1. Ba4Bi3MgO12 (space group Im-3m): r2SCAN meta-GGA Re ε_r at 633 nm wavelength 4.7, imaginary permittivity ε″ at 633 nm 0.53
2. La5Ir3Ga2 (space group I2_13): r2SCAN meta-GGA Re ε_r at 633 nm wavelength 6.5, imaginary permittivity ε″ at 633 nm 17
3. Ca2YIn9 (space group P4/mmm): r2SCAN meta-GGA Re ε_r at 633 nm wavelength -27, imaginary permittivity ε″ at 633 nm 19
4. Y3RhC4 (space group Immm): r2SCAN meta-GGA Re ε_r at 633 nm wavelength 4.8, imaginary permittivity ε″ at 633 nm 18
5. CeNi2Si2 (space group I4/mmm): r2SCAN meta-GGA Re ε_r at 633 nm wavelength -3.9, imaginary permittivity ε″ at 633 nm 12
6. Ca3MgPd3 (space group Cmcm): r2SCAN meta-GGA Re ε_r at 633 nm wavelength -6.9, imaginary permittivity ε″ at 633 nm 7.6
7. La2AgAl3 (space group P6_3/mmc): r2SCAN meta-GGA Re ε_r at 633 nm wavelength -3.0, imaginary permittivity ε″ at 633 nm 28
8. Pt3In2As (space group Cmcm): r2SCAN meta-GGA Re ε_r at 633 nm wavelength -6.1, imaginary permittivity ε″ at 633 nm 13
9. ordered ScGa0.5Al1.5 (space group Fmmm): r2SCAN meta-GGA Re ε_r at 633 nm wavelength -0.22, imaginary permittivity ε″ at 633 nm 20
10. Zr5Ga2C3 (space group R-3m): r2SCAN meta-GGA Re ε_r at 633 nm wavelength 3.8, imaginary permittivity ε″ at 633 nm 19
11. MgAu3Zn4 (space group Immm): r2SCAN meta-GGA Re ε_r at 633 nm wavelength -22, imaginary permittivity ε″ at 633 nm 14
12. Sr2Ag9Zn6 (space group P6/mmm): r2SCAN meta-GGA Re ε_r at 633 nm wavelength -13, imaginary permittivity ε″ at 633 nm 10
13. Sc3MgO (space group Pmmm): r2SCAN meta-GGA Re ε_r at 633 nm wavelength -5.7, imaginary permittivity ε″ at 633 nm 17
14. IrSi2 (space group Fm-3m): r2SCAN meta-GGA Re ε_r at 633 nm wavelength -9.1, imaginary permittivity ε″ at 633 nm 6.2
15. YMgCo4 (space group F-43m): r2SCAN meta-GGA Re ε_r at 633 nm wavelength -11, imaginary permittivity ε″ at 633 nm 19
16. famatinite-type Cu3SbSe4: r2SCAN meta-GGA Re ε_r at 633 nm wavelength 7.2, imaginary permittivity ε″ at 633 nm 7.3
17. SmCuSn (space group P63mc): r2SCAN meta-GGA Re ε_r at 633 nm wavelength 2.0, imaginary permittivity ε″ at 633 nm 33
18. YNi2Zn10 (space group Fmmm): r2SCAN meta-GGA Re ε_r at 633 nm wavelength -7.1, imaginary permittivity ε″ at 633 nm 22
19. LaCoAl4 (space group Cmcm): r2SCAN meta-GGA Re ε_r at 633 nm wavelength 3.3, imaginary permittivity ε″ at 633 nm 22
20. τ-boride Sc2Ni21B6: r2SCAN meta-GGA Re ε_r at 633 nm wavelength -3.0, imaginary permittivity ε″ at 633 nm 18
21. CaLa2MgRu (space group P4/mmm): r2SCAN meta-GGA Re ε_r at 633 nm wavelength -6.6, imaginary permittivity ε″ at 633 nm 13
22. SrAu2In (space group P6_3/mmc): r2SCAN meta-GGA Re ε_r at 633 nm wavelength -9.4, imaginary permittivity ε″ at 633 nm 7.0
23. Sr2AgAu4Sb3 (space group P-4m2): r2SCAN+rVV10 Re ε_r at 633 nm wavelength 6.1, imaginary permittivity ε″ at 633 nm 17
24. Pd7GeAs2 (space group I4/mmm): r2SCAN meta-GGA Re ε_r at 633 nm wavelength -6.8, imaginary permittivity ε″ at 633 nm 21